Crystal	Symmetry	Functional	Result
potassium indium selenide (KInSe₂)	R-3m	r2SCAN	calculated density 4.73 g/cm3; energy above the convex hull of competing phases 56 meV atom⁻¹; cohesive energy Ec 3.13 eV atom⁻¹
gallium tantalum oxide (Ga₂TaO₅)	P1	r2SCAN	calculated density 7.07 g/cm3; energy above the convex hull of competing phases 24 meV atom⁻¹; cohesive energy Ec 5.91 eV atom⁻¹
MoFeC	Pna21	r2SCAN	calculated density 8.03 g/cm3; cohesive energy Ec 5.84 eV atom⁻¹; total DOS at the Fermi energy 0.643 per eV per atom
platinum tungsten chloride (PtWCl₆)	P-1	r²SCAN+rVV10	calculated density 5.40 g/cm3; energy above the convex hull of competing phases 57 meV atom⁻¹; cohesive energy Ec 3.72 eV atom⁻¹